r²SCAN predicts that the (001) ordered CdSnAs<sub>1.5</sub>P<sub>0.5</sub> surface [C2, No. 5] has an IP of 4.83 eV.
RPBE gives the (11-22) surface of CsZnBi [P-6m2] an IP of 3.07 eV.